Computed values

Crystal; Symmetry; System; Method; Result; experiment
SnSiS4; P-4m2; -; PBE+D3(BJ); "theoretical density 3.318 g/cc; average nearest-neighbour interatomic distance 2.295 Å; unit-cell edge length a 3.534 Å; lattice parameter c 11.02 Å; mean distance between the tin site and the 4 closest atoms 2.393 Å"; -
AuCl4Ga; C2/m, #12; -; PBE+D3(BJ); "theoretical density 4.825 g/cc; average nearest-neighbour interatomic distance 2.440 Å; unit-cell edge length a 11.66 Å; b 3.555 Å; lattice parameter c 6.958 Å; angle β between the conventional lattice vectors a and c 102.8 deg"; -
Al4As7Ga3; R3m, #160; 43% unlike-species pairs, R3m ordering; DFT (PBE); "theoretical density 4.225 g/cc; average nearest-neighbour interatomic distance 2.483 Å; unit-cell edge length a 4.059 Å; lattice parameter c 69.53 Å"; -
BiCr2O6Y; R3, #146; -; DFT (PBE); "theoretical density 6.524 g/cc; average nearest-neighbour interatomic distance 2.085 Å; unit-cell edge length a 5.531 Å; lattice parameter c 14.35 Å; mean distance between the yttrium site and the 6 closest atoms 2.259 Å"; -
TlGaAlP3; Imm2; -; DFT (PBE); "theoretical density 4.720 g/cc; average nearest-neighbour interatomic distance 2.432 Å; unit-cell edge length a 4.010 Å; b 4.019 Å; lattice parameter c 17.20 Å; mean distance between the thallium site and the 4 closest atoms 2.598 Å"; -
Cr2KO6Y; P-6m2, #187; -; DFT (PBE); "theoretical density 4.621 g/cc; average nearest-neighbour interatomic distance 2.061 Å; unit-cell edge length a 5.364 Å; lattice parameter c 4.730 Å; mean distance between the chromium site and the 6 closest atoms 1.907 Å"; -
ZrNb4C2N3; R3m; -; DFT (PBEsol); "theoretical density 7.989 g/cc; average nearest-neighbour interatomic distance 2.202 Å; unit-cell edge length a 3.143 Å; lattice parameter c 38.56 Å; mean distance between the zirconium site and the 6 closest atoms 2.276 Å"; -
MnCoSn; P63/mmc; -; DFT (PBEsol); "theoretical density 9.189 g/cc; average nearest-neighbour interatomic distance 2.530 Å; unit-cell edge length a 4.299 Å; lattice parameter c 5.251 Å; mean distance between the cobalt site and the 11 closest atoms 2.686 Å"; density = 9.17 g/cm³ (Ni2In type, 295 K, X-ray density, X-ray powder diffraction), a = 4.258, c = 5.36 Å (Ni2In type, 295 K, X-ray powder diffraction)
CaO6PbTi2; P4mm, #99; -; DFT (PBEsol); "theoretical density 6.044 g/cc; average nearest-neighbour interatomic distance 1.992 Å; unit-cell edge length a 5.448 Å; lattice parameter c 4.063 Å; mean distance between the calcium site and the 12 closest atoms 2.793 Å"; -
LiNbOS; Pm, #6; -; DFT (PBE); "theoretical density 3.813 g/cc; average nearest-neighbour interatomic distance 2.046 Å"; -
rock salt AsY; Fm-3m, #225; ε_[001] = -2.25%, uniaxial; DFT (PBEsol); "theoretical density 5.841 g/cc; average nearest-neighbour interatomic distance 2.808 Å; shortest As nearest-neighbour distance 2.808 Å; maximum first-shell As–neighbour separation r_max 2.880 Å; average strain perpendicular to the loading direction 0.242 %"; unstrained AsY (cubic, Fm-3m): density = 5.59 g/cm³
Hf2Se10Zr3; R-3m, #166; -; DFT (PBE); "theoretical density 7.043 g/cc; average nearest-neighbour interatomic distance 2.684 Å; unit-cell edge length a 5.021 Å; lattice parameter c 46.01 Å; mean distance between the selenium site and the 4 closest atoms 2.865 Å"; -
Re3S6TaTe2; P-6m2, #187; -; PBE+D3(BJ); "theoretical density 8.654 g/cc; average nearest-neighbour interatomic distance 2.492 Å; unit-cell edge length a 3.280 Å; lattice parameter c 24.44 Å; mean distance between the rhenium site and the 6 closest atoms 2.502 Å"; -
Al2AsP; Cm, #8; -; DFT (r2SCAN); "theoretical density 3.067 g/cc; average nearest-neighbour interatomic distance 2.399 Å; unit-cell edge length a 17.16 Å; b 3.942 Å; lattice parameter c 7.886 Å; angle β between the conventional lattice vectors a and c 103.3 deg"; -
cubic CsI3Pb; -; -; DFT (PBE); "theoretical density 4.547 g/cc; average nearest-neighbour interatomic distance 3.470 Å; unit-cell edge length a 6.409 Å; mean distance between the iodine site and the 2 closest atoms 3.204 Å"; a = 6.289 Å (cubic perovskite)
Ga3N2P; Amm2, #38; -; r²SCAN+D3(BJ); "theoretical density 5.285 g/cc; average nearest-neighbour interatomic distance 2.003 Å; unit-cell edge length a 5.149 Å; b 3.509 Å; lattice parameter c 18.65 Å; mean first-shell distance at the Ga site 2.032 Å"; -